Calculated properties

formula & method & d(B_ads–Ir_surf), shortest [Å] & d(H_ads–Ir_surf), shortest [Å] & B-H bond length of the adsorbed species [Å] \\
\hline
BH2 adsorbed on Ir(111) & rev-vdW-DF2 & 2.05 & 1.80 & 1.36 \\